Computed values

Hf2TiS3Se3 in Cm, 2D sheet, 1L by r2SCAN+D3(BJ) → mean NN distance 2.525 angstrom, z_max − z_min of the atomic positions 3.081 angstrom, lattice constant a 3.626 angstrom, b-axis length 18.83 angstrom
C54 TiSi2 in Fddd, (001) surface, 6.4 Å film by DFT-PBE → mean NN distance 2.541 angstrom, vertical distance between the film's topmost and bottommost nuclei 4.318 angstrom, closest atom–atom distance 2.519 angstrom
Mg2CdO3 in Immm by HSE06@PBE → computed lowest direct bandgap 4.107 eV
ScTaO4 in Cmmm, Vac_Sc^0 center, biaxial ε_∥ = -3% on (100) ≡ {110}_tet, 24 atoms/cell, μ_i from the pure elements by DFT-PBEsol (remark: doubtful) → E_form 14.16 eV
C54 TiGe2(100) in Fddd, 5.0 Å thick film by optB88-vdW → electron work function 3.92 eV
PbGe in F-43m, (110) surface, 6.8 Å film by DFT (LDA) → surface energy σ 0.73 J/m^2
ordered W0.5Mo0.5GeSi in Cmmm by DFT-r2SCAN → computed E_g 0.00 eV
tetragonal BaTiO3 in P4mm, Vac_Ba^0 center, periodic cell with 30 atoms by DFT-PBE → average outward displacement of the defect's nearest neighbors 0.045 angstrom, maximum host-atom displacement Δr_max 0.106 angstrom
TiMoN2(10-10) in P-3m1, 7.3 Å thick film by DFT (LDA) → electron work function 4.54 eV
Ti5C2N3 in R-3m by revTPSS → N(E) within ~0.4 eV of E_F 0.318 states/eV per atom
MoS2, 2D sheet by DFT (LDA) → electron affinity χ 4.30 eV
LiSbTi2O6 in R3 by DFT-PBE (remark: doubtful: the cell is unstable against strain in DFT) → c11 165.6 GPa, c12 61.78 GPa, c13 14.98 GPa, c33 136.9 GPa, c44 -14.94 GPa
HgTe in F-43m by PET-OMat-S (machine-learned potential) → formation energy from the elements -0.16 eV per atom; vs lab value: formation enthalpy -33.9 kJ/mol (298 K)
LiAlS2 in R3m by PET-OMAD-S (machine-learned potential) → atomic volume 19.4 Å³/atom
Bi3Se2S in P-3m1, (11-20) surface, 4.5 Å film by DFT-PBEsol → surface energy σ 0.31 J/m^2
SbOBr in P4/nmm by PBE+D3(BJ) → highest Γ-point phonon frequency of the simulation cell 465.8 cm^-1
ordered W0.5Mo0.5N(11-20) in P3m1, 7.3 Å thick film by DFT-PBEsol → surface energy σ 1.59 J/m^2
ordered GeSe0.5Te0.5 in Cm by DFT-PBEsol → computed E_g 0.41 eV
RbKTiCl6 in F-43m by HSE03 (remark: doubtful: it includes the strain energy of another functional's geometry) → excess enthalpy over a mechanical mixture of Fm-3m K2TiCl6 and Fm-3m Rb2TiCl6 0.954 meV per atom
GeSc2Te4(100) in I-4m2, 8.9 Å thick film by MACE-MPA-0 (machine-learned potential) → surface energy σ 0.21 J/m^2
Mo3ReS8 in Pmm2, neutral Mo vacancy (site 3 of 3), 24-atom cell by optB88-vdW → N(E) within ~0.4 eV of E_F 0.633 states/eV per atom
β-Si3N4(0001), 4.4 Å thick film by HSE06@PBE → computed E_g 2.60 eV; vs lab value: bulk Si3N4 (amorphous): band gap 5.0 eV (approximate value)
ordered MoS0.25Se0.25Te1.5 in Pm, Bi_Mo center (site 1 of 4), site fraction 1/8 by r2SCAN+rVV10 → computed gap between the highest occupied and lowest unoccupied levels 0.000 eV
KRb3Pd6Te8 in C2 by HSE06@PBE → computed E_g 1.17 eV
Cd4Se3Te in Pmm2, Al substituting for Cd (next to 4 Se), 12.5% Al by DFT-r2SCAN → computed widest band gap in the vicinity of the Fermi level 0.654 eV, computed gap between the highest occupied and lowest unoccupied levels 0.000 eV
GaAl5N6 in Cm, O_N center (site 2 of 6), site fraction 1/18 by DFT (LDA) (remark: doubtful: it includes the strain energy of another functional's geometry) → energy of substitution 0.43 eV
r-BN, 2D sheet, thickness of 2 layers by DFT (LDA) → m_h* (harmonic average over directions) 1.335 m_0
ordered Sc0.5In0.5N in P3m1, O_N center (next to 3 In and 1 Sc), site fraction 1/18 by DFT-r2SCAN → lattice constant a 3.554 angstrom, lattice parameter c 5.497 angstrom, ⟨d_NN⟩ (dopant site, 4-fold coordination) 2.193 angstrom, change in cell volume per atom 0.674 %
SrCo2As2(101) in I4/mmm, 11.1 Å thick film by DFT-r2SCAN → N(E) within ~0.2 eV of E_F 0.763 states/eV per atom
LaRu2P2 in I4/mmm, Co_Ru center, site fraction 1/10 by DFT-PBE → N(E) within ~0.4 eV of E_F 0.525 states/eV per atom
delta-WN in P-6m2, (11-20) surface, 10.0 Å film by DFT-r2SCAN → electron work function 4.49 eV; vs lab value: WN (phase not stated): work function 5 eV
YScN2 in P4/mmm, (110) surface, 11.8 Å film by DFT-PBE → electron affinity χ 3.11 eV